DFT results

Within DFT (PBEsol), the band of the rock of CH3 bonded to Si (mixed with the antisymmetric Si-C stretch of CH3 bonded to Si; the 2nd highest in wavenumber of 3 such; 2 modes per cell) at the reacting site before the step O-SiMe3* + Si2Cl6 → O-Si(SiCl3)Cl2* + SiMe3Cl (earlier: SiMe3(NMe2) binds at O-H and loses NMe2 as HNMe2; SiCl3 = trichlorosilyl) on α-cristobalite SiO2(101) with 4.9 single silanols per nm² (1.6 nm² cell) (remark: such values missed their lab check in r2SCAN+rVV10) is found to have an intensity-weighted average harmonic wavenumber of 740 1/cm.